A (10-10) slab of InZnNi4Hf2 (about 7 Å thick, with Pd for the outermost Ni) was studied in GGA-PBEsol, where its electronic density of states near the Fermi level (within about 0.2 eV) equals 0.723 states/eV per atom.